Computed values

[PBEsol] MgCd2Mn3Te6 (space group P4/mmm): formation energy per atom = -0.14 eV per atom
[PET-OMat-S (machine-learned potential)] Ti5CN4 (space group C2/m): formation energy per atom = -1.62 eV per atom